{"compound": "Sr2MnGe2O7 melilite", "method": "r2SCAN meta-GGA", "net spin moment [μB/atom]": 0.0}
{"compound": "Fe5Co2MnNi2", "space_group": "P4/mmm", "system": "-3% uniaxial strain along [100], other dimensions held", "method": "DFT (PBEsol)", "net spin moment [μB/atom]": 1.8}
{"compound": "CrNbO4", "space_group": "I-4m2, #119", "system": "+3% biaxial strain in the (001) plane, other dimensions held", "method": "DFT (PBEsol)", "net spin moment [μB/atom]": 0.5}
{"compound": "Ca2FePd2Sb4", "space_group": "I4/mmm, #139", "method": "DFT (PBE)", "net spin moment [μB/atom]": 0.0}
{"compound": "SmPd2Ga2", "space_group": "I4/mmm, #139", "method": "DFT (PBE)", "net spin moment [μB/atom]": 1.2}
{"compound": "rhombohedral NdOF", "method": "DFT-LDA", "net spin moment [μB/atom]": 1.0}
{"compound": "PbVO3", "space_group": "Pm-3m, #221", "system": "on the lattice of PbSbO3", "method": "DFT (PBE)", "net spin moment [μB/atom]": 0.2}
{"compound": "VTaO4", "space_group": "Cmmm, #65", "system": "+2.4% uniaxial strain along [001], other dimensions held", "method": "DFT (PBE)", "net spin moment [μB/atom]": 0.3}
{"compound": "Ba2FeWO6 double perovskite", "space_group": "Fm-3m, #225", "method": "PW91", "net spin moment [μB/atom]": 0.4}
{"compound": "InMnHfF7", "space_group": "Cmcm", "method": "r2SCAN meta-GGA", "net spin moment [μB/atom]": 0.5}
{"compound": "IrNi3", "space_group": "Pmm2, #25", "method": "BLYP", "net spin moment [μB/atom]": 0.6}
{"compound": "Cu2Co2AsSb", "space_group": "P4mm, #99", "method": "DFT-LDA", "net spin moment [μB/atom]": 0.0}
{"compound": "Fe2BiAsO6", "space_group": "R3, #146", "system": "+3% biaxial strain in the (0001) plane, other dimensions held", "method": "DFT (PBEsol)", "net spin moment [μB/atom]": 0.6}
{"compound": "ZrTi2CrC4", "space_group": "C2/m, #12", "system": "+1% biaxial strain in the (001) plane", "method": "r2SCAN meta-GGA", "net spin moment [μB/atom]": 0.2}
{"compound": "PbFe2ZrO6", "space_group": "R3, #146", "system": "+2% uniaxial strain along [0001]", "method": "DFT (PBE)", "net spin moment [μB/atom]": 0.0}
{"compound": "VPt2Se6", "system": "two-dimensional structure", "method": "DFT (PBE)", "net spin moment [μB/atom]": 0.1}
{"compound": "Mn2PtZn", "space_group": "P4mm, #99", "method": "LAK", "remark": "not the ground state", "net spin moment [μB/atom]": 1.8}
{"compound": "Fe5Pt3", "space_group": "Cmmm, #65", "method": "DFT (PBE)", "net spin moment [μB/atom]": 1.9}
{"compound": "Ni", "space_group": "Fm-3m, #225", "method": "r2SCAN meta-GGA", "net spin moment [μB/atom]": 0.7, "observed": "saturation moment per atom = 0.61 μB (fcc, 298 K)"}
{"compound": "NbMnSi", "space_group": "P-62m, #189", "system": "+3% biaxial strain in the (0001) plane, other dimensions held", "method": "DFT (PBEsol)", "net spin moment [μB/atom]": 0.2}
{"compound": "CuF2", "space_group": "Pbca, #61", "system": "+0.5% uniaxial strain along [100]", "method": "rVV10", "net spin moment [μB/atom]": 0.0}
{"compound": "FeZn2V2O8", "space_group": "Cmce", "method": "r2SCAN meta-GGA", "net spin moment [μB/atom]": 0.3}
{"compound": "NiBi", "space_group": "P6_3/mmc, #194", "system": "on the lattice of NiSb", "method": "DFT (PBE)", "net spin moment [μB/atom]": 0.0}
{"compound": "Rb2Cu3VF10", "space_group": "C2/m, #12", "method": "PBE+U", "net spin moment [μB/atom]": 0.2}